DFT results

| compound | symmetry | case | functional | remark | result | observed |
|---|---|---|---|---|---|---|
| MnCuCs₂I₃Cl₃ | Fmm2, #42 | - | PBEsol+DMFT | doubtful: differences from other cells or methods may come from unequal k-meshes, smearings or other settings | largest lasting moment of a d shell in the paramagnet 4.764 μB; largest instantaneous moment of a d shell 4.790 μB | - |
| Bi₂SnBa | Cmcm, #63 | (001) slab, 9.0 Å thick | MACE-MPA-0 (machine-learned potential) | - | surface energy 0.26 J/m² | - |
| sulvanite-type copper vanadium selenide | - | Ni dopant on a Cu site, 1 of 12 replaced | DFT-r2SCAN | - | net spin moment of the cell 1 μB; largest spin moment on one atom 0.667 μB | - |
| WTa₂Ge₆ | C222, #21 | - | SCAN+rVV10 | - | calculated band gap 0.00 eV | - |
| In₂Ni | Fddd, #70 | (010) slab, 9.4 Å thick | r2SCAN+rVV10 | - | density of states within about 0.2 eV of the Fermi level 0.443 states/eV per atom | - |
| LiUO3 | R3c | - | DFT-PBEsol | - | largest spin moment on one atom 0.846 μB | - |
| La13Zn2 | P-1 | Ga substituting for Zn, 1 in 4 | DFT-r2SCAN | - | density of states within about 0.4 eV of the Fermi level 1.325 states/eV per atom | - |
| ZrIrSn | P-62c | Ga substituting for Sn, 1 in 12 | rev-vdW-DF2 | - | density of states within about 0.4 eV of the Fermi level 0.390 states/eV per atom | - |
| Ga₂BN₃ | Imm2, #44 | neutral N vacancy (next to 1 B), 30-site supercell, all Δμ = 0 relative to the elemental phases | DFT (LDA) | doubtful: it includes the strain energy of another functional's geometry | defect formation energy 3.70 eV | - |
| MnB2 | P6/mmm | N substituting for B, 1 in 16 | DFT-r2SCAN | - | density of states within about 0.4 eV of the Fermi level 0.215 states/eV per atom; net spin moment of the cell 0.001 μB; largest spin moment on one atom 3.147 μB | - |
| KGeTe₃ | P1̄, #2 | (001) slab, 6.5 Å thick | DFT-HSE06 | - | mean distance to the nearest neighbour 2.846 Å; distance between the film's outermost nuclei 4.044 Å; shortest distance between two atoms 2.664 Å | - |
| ZnHg₃MgTe₅ | R3m, #160 | - | MACE-MPA-0+D3(BJ) (machine-learned potential) | - | energy of formation -0.28 eV per atom | - |
| Ca6FeN5 | P63/mcm | neutral F interstitial, 24-atom cell, from the pure elements | DFT-PBEsol | - | defect formation energy -4.25 eV | - |
| AlGaIn₆N₈ | Cm, #8 | neutral In vacancy (site 6 of 6), calculated in a cell of 32 atoms | DFT (LDA) | - | net spin moment of the cell 2.908 μB; largest spin moment on one atom 0.454 μB | - |
| BaNb6AgO9 | Pmm2 | middle pair | optPBE-vdW | - | density of states within about 0.4 eV of the Fermi level 0.306 states/eV per atom | - |
| Ca2Pt3CuGa4 | P-4m2 | neutral Ca-on-Pt antisite (4-fold site), 30-atom cell, from the pure elements | PET-OMat-S (machine-learned potential) | - | defect formation energy 2.41 eV | - |
| tin dibromide (SnBr₂) | Pnma, #62 | neutral Br vacancy (2-fold site), calculated in a cell of 24 atoms | rev-vdW-DF2 | - | net spin moment of the cell 0.999 μB; largest spin moment on one atom 0.164 μB | - |
| ThSrBr₆ | - | atomically thin sheet | DFT-PBEsol | - | electron affinity 4.06 eV | - |
| ZrSn2S5Se | Cm | sheet, 2 layers | r2SCAN+D3(BJ) | - | electron affinity 5.60 eV | - |
| RuTa | - | thin (010)-oriented layer, t ≈ 10 Å, outermost Ru atoms replaced with Cu | DFT-PBEsol | - | mean distance to the nearest neighbour 2.669 Å; height between the outermost atoms 9.833 Å; distance from a replaced site to the nearest atom of the rest of the film 2.677 Å | - |
| Ni₂Co | I4₁/amd, #141 | (001) slab, 5.2 Å thick | DFT-r2SCAN | - | net moment 1.15 μB per atom | - |
| Zr₃HfSe₆Te₂ | Cm, #8 | - | rVV10 | - | density of states within about 0.4 eV of the Fermi level 0.217 states/eV per atom | - |
| SrFe2PAs | I4mm | Pb substituting for As, 1 in 5 | SCAN+rVV10 | - | density of states within about 0.4 eV of the Fermi level 0.648 states/eV per atom | - |
| B3 beryllium selenide | - | Si dopant on a Se site, 1 of 27 replaced | MS1 | - | calculated widest gap near the Fermi level 1.834 eV; calculated gap between filled and empty levels 0.000 eV | undoped BeSe (F-43m): band gap = 4.2 eV |
| m-lanthanum orthoniobate | - | P dopant on an O site (site 2 of 2), 1 of 16 replaced | DFT-HSE06 | doubtful: it includes the strain energy of another functional's geometry | substitution energy 6.88 eV | - |
| Rb₂HOBr | P2₁/m, #11 | (010) slab, 11.0 Å thick | DFT-HSE06 | - | calculated band gap 4.30 eV | - |
| Al₄NP₃ | R3m, #160 | - | DFT-r2SCAN | - | volume 17.8 Å³ per atom | - |
| gahnite (zinc aluminate) | - | Pt dopant on an Al site, 1 of 8 replaced | DFT-PBEsol | - | net spin moment of the cell 1 μB; largest spin moment on one atom 0.507 μB | - |
| Ti3Co2Cu | P4/mmm | - | optB86b-vdW | doubtful: it includes the strain energy of another functional's geometry | energy of formation -0.30 eV per atom | - |
| Au₃BaGe | C2/m, #12 | - | HISS | - | density of states within about 0.4 eV of the Fermi level 0.343 states/eV per atom | - |
| PdTl₂Cl₃Br | Amm2, #38 | Te dopant on a Br site, 1 of 4 replaced | mBEEF | doubtful | calculated widest gap near the Fermi level 0.422 eV | - |
| BiNi₄Hf₄Sb₃ | Fmm2, #42 | - | r2SCAN+D3(BJ) | doubtful: the cell and its end members may not have kept one structure | energy of mixing from HfNiBi and HfNiSb in the Pmma structure -2.376 meV/atom | - |